Calculated properties

Task: estimate the r²SCAN result for W substituting for Co at the Σ3 (112)[1-10] symmetric tilt boundary in fluorite CoSi₂ (one solute atom per 1.04 nm²) (remark: not checked against measurements).
Answer: segregation energy from its most stable form, off the lattice sites beside an empty Co site, in bulk CoSi2 (negative if bound) (most stable site) -1.22 eV